Simulation summary

We ran HISS on F substituting for O in a sheet of NiO2 (1 in 24) (remark: doubtful: the cell's symmetry or starting geometry may have kept it from a lower structure) and found that its ionization potential (IP) is 9.36 eV.
We ran r²SCAN on a neutral Si vacancy in Nb5Fe4Si4 (I4/m) (26-atom cell, from the pure elements) and found that its formation energy is 1.46 eV.
We ran r²SCAN on a neutral Se interstitial (Se_i) in V4AlSe8 (#216) (periodic cell with 26 atoms) and found that its largest displacement of a host atom is 1.133 Å.
We ran optB86b-vdW on Pd5Te (C2/m) and found that its N(E) within ~0.4 eV of EF is 0.640 states/eV per atom.
We ran HSE on a substitutional Pt impurity at the Au site (PtAu) (site 4 of 4) in Ca2Au8Sn (#2) (site fraction 1/24) and found that its N(E) within ~0.4 eV of EF is 0.283 states/eV per atom.
We ran r²SCAN on a substitutional Zn impurity at the Mn site (ZnMn) in MnAu5Al (#123) (site fraction 1/4) and found that its substitutional energy is 0.40 eV.
When a substitutional Fe impurity at the Cr site (FeCr) in CrAu6In (#123) (site fraction 1/4) is calculated with r2SCAN+rVV10 (remark: not the ground state; doubtful: the run may have ended in a false, metastable or unconverged electronic or spin state), the substitutional energy is 0.71 eV.
When MgRuCoSi(110) surface (#216) (10.3 Å thick) is calculated with BEEF-vdW (remark: doubtful: it includes the strain energy of another functional's geometry), the E_surf is 1.74 J/m2.